Q: What does r2SCAN give for MnPd8Al2 [Immm]?
A: The formation energy per atom is -0.56 eV/atom.

Task: estimate the r2SCAN result for Sr2MnNi3As4 [P-4m2].
Answer: formation energy per atom -0.74 eV/atom

Q: What does r2SCAN+rVV10 give for In2U3Se6 [C2/m]?
A: The formation energy per atom is -1.21 eV/atom.

Q: What does r2SCAN give for Pa2U2Se7 [Imm2]?
A: The formation energy per atom is -1.65 eV/atom.

Task: estimate the r2SCAN result for Rh2Zn2B [P4/mbm].
Answer: formation energy per atom -0.41 eV/atom

Task: estimate the r2SCAN+rVV10 result for C8H12BrNO3 [P1].
Answer: formation energy per atom -0.23 eV/atom

Q: What does r2SCAN give for La3LuCu2O8 [P4mm]?
A: The formation energy per atom is -2.87 eV/atom.

Q: What does r2SCAN give for La12Ni6Sb [Im-3]?
A: The formation energy per atom is -0.35 eV/atom.

Q: What does r2SCAN give for Cs4U3Mo3O20 [P1]?
A: The formation energy per atom is -2.70 eV/atom.

Task: estimate the r2SCAN result for YSc2In3 [P4/mmm].
Answer: formation energy per atom -0.54 eV/atom

Task: estimate the r2SCAN+rVV10 result for Y4AuBiSe2 [P2/m].
Answer: formation energy per atom -1.48 eV/atom

Q: What does r2SCAN give for NaZr2V3O12 [R-3c]?
A: The formation energy per atom is -2.94 eV/atom.